* GaGeSb2 (space group R-3m): optB88-vdW V/N 25.7 A^3/atom
* PbCdSnSe₃ (space group P3m1): DFT (r2SCAN) V/N 26.5 A^3/atom
* SrSnS2 (space group P4/mmm): PET-OMAD-S (machine-learned potential) V/N 25.2 A^3/atom
* V2TaIr (space group P42/mmc): r2SCAN+rVV10+SOC V/N 14.7 A^3/atom
* GdBr₂I (space group Cmcm): DFT (PBEsol) V/N 31.6 A^3/atom
* CdAlInGeSbAs₃ (space group P1): DFT-LDA V/N 25.9 A^3/atom
* YCrF₆ (space group Fm3̄m): r2SCAN+rVV10 V/N 16.8 A^3/atom
* BaIn₂Ga₂ (space group I4/mmm), (110) in-plane biaxial strain of +3.6%: hybrid DFT (HSE06) V/N 27.5 A^3/atom